Q: What does SG4 give for Nb₄AlGeC₂ [P-6m2]?
A: The formation energy from the elements is -0.63 eV/atom.

Q: What does GGA-PBEsol give for D022 tantalum trialuminide [I4/mmm] (+2.25% shear deformation between [100] and [001])?
A: The density of states within about 0.2 eV of the Fermi energy is 0.169 states/eV per atom, the Fermi-surface average of vF is 3.270 10⁵ m/s, the strain-induced change in total energy is 2.706 meV per atom and the shear stress is 2.474 GPa.

Task: estimate the rVV10 result for monoclinic arsenic telluride (-4.5% uniaxial deformation along [001], cell otherwise fixed).
Answer: min. optical phonon freq. at Γ (imag. as negative) 44.54 cm-1

Task: estimate the HSE12+SOC result for Ca₆PtAg [Amm2].
Answer: mean atomic volume 33.5 Å3/atom

Task: estimate the GGA-PBEsol result for FeCoSn3Si [C2].
Answer: formation energy from the elements -0.05 eV/atom

Task: estimate the rev-vdW-DF2 result for LiLaTe₂ [R-3m].
Answer: mean atomic volume 31.1 Å3/atom

Q: What does GGA-PBEsol give for Y2CrN [R-3m]?
A: The polycrystalline P-wave velocity is 4.584 km s⁻¹, the vt (polycrystal) is 2.822 km s⁻¹ and the elastic Debye temperature θD is 348.7 K.

Q: What does GGA-PBEsol give for Pd₃MgO₆ [Cmmm]?
A: The VRH shear modulus G is 67.47 GPa, the Young's modulus (Voigt–Reuss–Hill average) is 181.2 GPa, the Poisson's ratio from the Hill-averaged bulk and shear moduli is 0.343, the polycrystalline P-wave velocity is 6.481 km s⁻¹ and the vt (polycrystal) is 3.168 km s⁻¹.